Calculated properties

Crystal; Space group; Functional; Remark; Excess enthalpy over a mechanical mixture of Pm3̄m SrSiO₃ and Pm3̄m SrSiS₃ [meV/atom]
Sr₂Si₂S₃O₃; Fmmm; r2SCAN; doubtful: the cell and its end members may not have kept one structure; 273.8